Relaxed structures from a DFT study of the gas-phase insertion SiBr4 + GeH2 → GeH2BrSiBr3

They can include metastable forms and fragments. Learned potentials proposed many of the starting structures.

A free molecule (4 Br, 1 Ge, 2 H and 1 Si atoms, singlet), relaxed in ωB97X-D3(BJ):
8
pbc="F F F"
Br 2.283 -0.886 -1.318
Ge 0.015 -0.595 -1.086
H -0.639 -1.979 -1.057
H -0.479 0.244 -2.269
Si -0.231 0.539 0.958
Br -2.368 0.884 1.338
Br 0.609 -0.671 2.578
Br 0.809 2.464 0.857
